First-principles data

crystal; symmetry; case; theory; remark; result
Sc5Si3; P6_3/mcm; substitutional Ti impurity at the Sc site (Ti_Sc) (8-fold site), 1 in 30; vdW-DF-cx; doubtful: it includes the strain energy of another functional's geometry; substitution energy 0.3 eV
InAlAsSb; R3m; neutral As-site vacancy (V_As) (next to 3 Al and 1 In), 32-atom cell; r2SCAN meta-GGA; doubtful; "total magnetization of the cell 0.106 μB; largest atomic spin magnetic moment 0.006 μB"